Simulation summary

| compound | space group | functional | remark | result |
|---|---|---|---|---|
| rhombohedral RbCuCl$_{2}$ (rubidium copper chloride) | R-3m, No. 166 | r2SCAN+rVV10 | elastically unstable | elastic modulus c$_{11}$ 11.1 GPa; elastic modulus c$_{12}$ 9.6 GPa; elastic modulus c$_{13}$ 12.9 GPa; elastic modulus c$_{33}$ 25.0 GPa; elastic modulus c$_{44}$ -0.7 GPa; elastic modulus c$_{14}$ 0.7 GPa |
| monoclinic Gd$_{4}$N$_{2}$SeS$_{2}$ | C2/m, No. 12 | r2SCAN shifted to the HSE06 gap | - | calculated excess of the optical onset over the energy gap 0.94 eV; photon energy at which the direct absorption coefficient reaches 10 μm⁻¹ 3.42 eV; 589 nm absorption coefficient due to k-conserving transitions 0.00 per μm; ideal solar conversion efficiency of a 0.5 micron thick PV cell without phonon-assisted absorption 6.1 % |